First-principles data

O-site Cl dopant in amorphous InGaZnO (In/Ga/Zn = 3/1/1), at an O site originally bonded to In at 2.06 Å, In at 2.06 Å, In at 2.17 Å, Fermi level at the conduction band minimum, against ½Cl2 and ½O2 | HSE06 (remark: a learned potential made the glass; not checked against measurements; one site in one model) | charged-state formation energy (q = +1) 0.92 eV
a-InGaZnO (In:Ga:Zn = 4:2:3), Ga atom (bonded to 4 O; 2.30 Å from the defect) at an O vacancy (charge +2; the missing O was bonded to 1 In, 1 Ga and 1 Zn; nearest metals Zn at 2.2 Å, In at 2.2 Å, Ga at 2.3 Å, Zn at 3.3 Å and In at 3.4 Å) | r2SCAN (remark: not checked against measurements; a learned potential made the glass; without the cell's charged background, about 0.2 eV higher per unit of positive charge; with the core hole its sign may differ) | ΔEB(Ga 1s, initial state) with respect to the pristine-film Ga average 0.29 eV | initial-state chemical shift of the Ga 1s XPS binding energy from the same atom's defect-free value 0.22 eV
aqueous Ge-Si scission with OH⁻ as the etching species (GeH₂(OH)-SiH₃ cluster for SiGe), 3 further explicit waters, etchant at 1 mol/L, associative path | PBE0-D3(BJ)/SMD//B3LYP-D4 (remark: this method missed its lab check) | Gibbs free energy of the product complex relative to the separated reactants at 25 °C 6.8 kJ/mol
Br substituting for one Ta atom in the first layer of the Ta(110) surface, Br relaxes off the site | RPBE on rescaled rev-vdW-DF2 geometries (remark: the same calculation in rev-vdW-DF2 missed its lab check on pure metals) | energy to replace one tantalum atom with bromine, referred to gaseous HBr less half a molecule of H₂ and to solid tantalum -1.04 eV | E_segr from a like site at 4.6 Å depth to this site (negative if exothermic) -3.91 eV
Zn-doped tetragonal (P42/nmc) ZrO₂ with Zn on 6.25% of cation sites and compensating vacancies on 3.12% of O sites, stress-free, one quasi-random Zr30Zn2O62 cell | LDA (remark: not checked against measurements) | smallest pseudocubic lattice constant 5.031 angstrom | length of the middle pseudocubic axis 5.035 angstrom | longest pseudocubic lattice constant 5.096 angstrom
AlN (aluminum nitride), C_{Al} | r2SCAN with HSE06 band edges (remark: the host's gap may be too narrow; this method missed its lab check) | ε(+1/0) − Ev 3.87 eV | Ec − ε(+1/0) 1.73 eV | ε(0/-1) − Ev 4.11 eV | Ec − ε(0/-1) 1.49 eV
α-PbO₂ phase of TiO₂ with 2 In substituting for Ti and 2 Cl for O per 8-formula-unit cell, lowest arrangement found, stress-free | HSE06 on r2SCAN+rVV10 geometries (remark: the same calculation in r2SCAN+rVV10 missed its lab check; the α-PbO2-type cell is partly reconstructed; these methods wrongly put other TiO2 phases below rutile; the α-PbO2-type cell's phonons weren't tested) | energy with the rutile phase taken as zero 9.6 meV per formula unit
Heusler InAg₂Li (#225), r2SCAN structure | PBEsol + Boltzmann transport with a constant mean free path (remark: not checked against measurements) | three-axis average of the transverse orbital MR at a field-mean free path product of 100 T nm 0.80 % | three-axis average of the transverse orbital MR at a field-mean free path product of 1000 T nm 21 % | longitudinal orbital MR (three-axis average, field × mean free path = 100 T nm) 0.30 % | longitudinal orbital MR (three-axis average, field × mean free path = 1000 T nm) 9.6 %
GaAs (gallium arsenide), V_{Ga}–Hᵢ complex, charge 0, spin 1, about Cs symmetry, nucleus: As with 4 Ga at 2.45 to 2.48 Å, 4.08 Å from the atom with the most spin, mean of 2 alike | PBEsol on HSE06 geometries (remark: the ground state is unsure; not a gapped ground state in this method; the isotropic part lacks core polarization; in a test radical the isotropic part was over 25% off the all-electron value) | Fermi contact hyperfine constant of ⁷⁵As 9.43 MHz | ⁷⁵As dipolar hyperfine coupling A_dip (A∥ = A_iso + 2A_dip) 6.85 MHz
an O vacancy holding one H in amorphous In-Zn oxide (In:Zn = 5:1), mean over sites | HISS (remark: a learned potential made the glass; not checked against measurements; leaves out levels buried in the valence band, so may be too shallow; some of its traps are shallow in r2SCAN, and may ionise in a larger cell) | filled KS defect level referenced to the conduction-band minimum, charge -1 -0.99 eV
AlH(CH₃)₂I(a) → Al(CH₃)₂I(a) + H(a) on the Al-terminated (110) face of Al₃Ta | rev-vdW-DF2 (remark: this method puts whole depositions too far uphill) | reaction energy E_rxn, non-interacting separate adsorbates 0.02 eV
single gas-phase pair of neutral Au and Pb atoms, lowest electronic state found, head-on collision, by centre-of-mass energy | scalar-relativistic LDA (remark: not checked against measurements) | r_min at 300 eV 1.062 angstrom | r_min at 1000 eV 0.806 angstrom | r_min at 3000 eV 0.604 angstrom